{"formula": "tetragonal CuCrTeO6", "sg": "P42nm, no. 102", "case": "calculated at 600 K", "xc": "DFT (r2SCAN)", "lattice thermal conductivity κ_L in the a direction [W/mK]": 5.4, "lattice thermal conductivity along the b axis [W/mK]": 5.4, "c-axis phonon thermal conductivity k_ph [W/mK]": 6.3}
{"formula": "orthorhombic ordered Sr0.25Ca0.75Te", "sg": "Cmmm, no. 65", "case": "conduction electrons", "xc": "r2SCAN with spin–orbit coupling", "Seebeck coefficient at 900 K and a carrier concentration of 1e+18 cm⁻³ [uV/K]": -631, "Seebeck coefficient at 900 K and a carrier concentration of 1e+19 cm⁻³ [uV/K]": -433, "Seebeck coefficient at 900 K and a carrier concentration of 1e+20 cm⁻³ [uV/K]": -240, "Seebeck coefficient at 900 K and a carrier concentration of 1e+21 cm⁻³ [uV/K]": -86}